Simulation summary

Task: estimate the MACE-MPA-0 (machine-learned potential) result for a neutral Li vacancy defect in AlYLiSi₂ in Imm2 (35-atom cell, from the pure elements).
Answer: defect formation energy 1.35 eV

Q: What does GGA-PBE give for a neutral Si vacancy in Ge4Si in Imma (30-atom cell, Si-rich) (remark: doubtful: it includes the strain energy of another functional's geometry)?
A: The defect formation energy is 2.51 eV.

Q: What does GGA-PBE give for a neutral Si vacancy (site 1 of 4) in Pt3PdSi4 in Pm (32-atom cell, from the pure elements)?
A: The defect formation energy is 0.69 eV.

Task: estimate the GGA-PBEsol result for neutral Ge on the Sn site (site 2 of 2) in SnGe₂ in P3m1 (24-atom cell, Sn-rich).
Answer: defect formation energy -0.08 eV

Task: estimate the LDA result for a neutral Al-on-Ga antisite (site 2 of 2) in InGaAlAs3 in P1 (24-atom cell, from the pure elements) (remark: doubtful: it includes the strain energy of another functional's geometry).
Answer: defect formation energy -0.37 eV

Task: estimate the r²SCAN result for neutral In on the La site in Heusler InCu₂La (32-atom cell, from the pure elements) (remark: doubtful: it includes the strain energy of another functional's geometry).
Answer: defect formation energy 1.26 eV

Q: What does GGA-PBE give for a neutral C vacancy defect (site 1 of 2) in CSi₂ in P3m1 (24-atom cell, C-rich) (remark: doubtful: it includes the strain energy of another functional's geometry)?
A: The defect formation energy is 0.85 eV.

Task: estimate the SevenNet-l3i5 (machine-learned potential) result for a neutral Li interstitial in Cu4NH in P-42m (under +1.2% of biaxial strain in the (001) plane, 24-atom cell, from the pure elements).
Answer: defect formation energy -1.14 eV

Q: What does GGA-PBE give for a neutral O vacancy defect (next to 2 Al and 1 Sc) in Al₃ScO₆ in Cm (30-atom cell, from the pure elements)?
A: The defect formation energy is 6.10 eV.

Task: estimate the GGA-PBEsol result for neutral Se on the Pt site in PtSeTe in P3m1 (27-atom cell, from the pure elements) (remark: doubtful: it relaxed to a cell whose proportions differ from the given one's by over 8%).
Answer: defect formation energy 1.40 eV

Task: estimate the LDA result for a neutral As vacancy defect (site 5 of 6) in AlGa₂As₃ in Pm (24-atom cell, from the pure elements) (remark: doubtful: it includes the strain energy of another functional's geometry).
Answer: defect formation energy 3.33 eV

Q: What does LDA give for neutral In on the Ge site in a sheet of GeIn₂Te₄ (28-atom cell, from the pure elements) (remark: doubtful: it includes the strain energy of another functional's geometry)?
A: The defect formation energy is -0.68 eV.

Task: estimate the GGA-PBEsol result for neutral Co on the Ta site in ordered Ta₀.₅Nb₀.₅Co₂ in F4̄3m (24-atom cell, from the pure elements).
Answer: defect formation energy 0.75 eV

Q: What does GGA-PBEsol give for a neutral Al vacancy defect in Al₂CuAg in Pmmm (32-atom cell, from the pure elements)?
A: The defect formation energy is 0.30 eV.

Q: What does GGA-PBEsol give for a neutral Ti vacancy defect in HfTi₂CN₂ in I4/mmm (30-atom cell, from the pure elements)?
A: The defect formation energy is 4.16 eV.

Q: What does GGA-PBE give for a neutral W vacancy (site 1 of 2) in MgZnW2O8 in P2 (24-atom cell, from the pure elements)?
A: The defect formation energy is 17.15 eV.